[DFT (LDA)] CuIn (P4/mmm): electronic DOS in a window of about ±0.2 eV centered on the Fermi energy = 0.366 states/eV per atom, Fermi-surface average of vF = 11.21 10⁵ m/s
[AM05] tetragonal LiZn₃ (I4/mmm), fixed LiCu₃ cell: electronic DOS in a window of about ±0.2 eV centered on the Fermi energy = 0.210 states/eV per atom, Fermi-surface average of vF = 11.92 10⁵ m/s
[DFT-PBE] SnGeS4 (Cmmm): electronic DOS in a window of about ±0.2 eV centered on the Fermi energy = 0.154 states/eV per atom
[DFT-PBEsol] rhombohedral Hf₂Zr₃C₅ (R3̄m), fixed Hf₂Ta₃C₅ cell: electronic DOS in a window of about ±0.2 eV centered on the Fermi energy = 0.139 states/eV per atom